{"formula": "NiPSe", "sg": "Pmn21", "xc": "DFT (PBEsol)", "bulk modulus B [GPa]": 131}
{"formula": "ZrSn2S4Se2", "sg": "#8", "case": "+1.5% biaxial strain in the (010) plane", "xc": "PET-OMat-S+D3(BJ) (machine-learned potential)", "lowest zone-center optical phonon frequency (negative if imaginary) [cm⁻¹]": 40.92}
{"formula": "Ba2Zn2GeSn", "sg": "#187", "xc": "v2-sregTM", "density of states within about 0.2 eV of the Fermi energy [states/eV per atom]": 0.288}
{"formula": "NaCuHgSnSe4", "sg": "I-4", "case": "+2.4% biaxial strain in the (110) plane", "xc": "SevenNet-0 (machine-learned potential)", "remark": "without LO-TO splitting", "top zone-centre optical mode [cm⁻¹]": 191}
{"formula": "Cs5CuSbAs", "sg": "#160", "xc": "r2SCAN+D3(BJ)+SOC", "calculated band-gap energy [eV]": 1.16}
{"formula": "Al5Ge", "sg": "#65", "xc": "DFT (PBEsol)", "density of states within about 0.2 eV of the Fermi energy [states/eV per atom]": 0.410, "direction-averaged Drude plasma frequency [eV]": 11.05, "directionally averaged resistivity–mean free path product [10⁻¹⁶ Ω m²]": 5.702}
{"formula": "K2ZnSnSeTe3", "sg": "#8", "xc": "MACE-MPA-0 (machine-learned potential)", "ΔE_f [eV atom⁻¹]": -0.65}
{"formula": "Pt2Mg3In", "sg": "#224", "xc": "HSE06 hybrid DFT", "remark": "doubtful", "density of states within about 0.4 eV of the Fermi energy [states/eV per atom]": 0.355, "PtIn2–PtMg2 mixing energy (Fm-3m endmembers as reference) [meV per atom]": -19.51}
{"formula": "W2RuIr", "sg": "#139", "xc": "DFT (PBEsol)", "density of states within about 0.2 eV of the Fermi energy [states/eV per atom]": 0.760, "average v_F [10⁵ m/s]": 6.005, "modulus of rigidity (Hill average) [GPa]": 170.5, "polycrystalline Young's modulus (Hill) [GPa]": 439.6, "elastic stiffness constant C11 [GPa]": 477.9, "elastic stiffness constant C12 [GPa]": 293.9}
{"formula": "CsMg4PAs2", "sg": "P4/mmm", "case": "+1% biaxial strain in the (100) plane", "xc": "DFT-LDA", "strain energy E_s [meV per atom]": 1.124, "average in-plane stress (tensile positive) [GPa]": 0.736}
{"formula": "Sr3Ti2SnO9", "sg": "#164", "case": "-2.4% uniaxial strain along [11-20]", "xc": "evGW@r2SCAN", "calculated band-gap energy [eV]": 5.36}
{"formula": "HfTiAu2", "sg": "#99", "case": "at 7.5 GPa", "xc": "PET-OMat-S (machine-learned potential)", "lowest zone-center optical phonon frequency (negative if imaginary) [cm⁻¹]": 103.2}
{"formula": "La4Sb2S3", "sg": "#164", "xc": "rVV10", "remark": "without LO-TO splitting", "top zone-centre optical mode [cm⁻¹]": 222}
{"formula": "InSbSeTe2", "sg": "C2/m", "case": "+1% uniaxial strain along [010]", "xc": "rVV10", "lowest zone-center optical phonon frequency (negative if imaginary) [cm⁻¹]": 38.32}
{"formula": "SrCdSn2O6", "sg": "#146", "xc": "TASK", "electron effective mass [m_0]": 0.31}
{"formula": "NaYIn2Cl6", "sg": "R3", "xc": "GW (G0W0@HSE06)", "calculated band-gap energy [eV]": 6.03}